Neutral Al on the Ag site (AlAg) in Ti₂AgAl₃ in #156 (24-atom supercell, referenced to the pure elements) was studied in HSE06 (remark: doubtful: it includes the strain energy of another functional's geometry), where its defect formation enthalpy ΔHf equals 0.3 eV.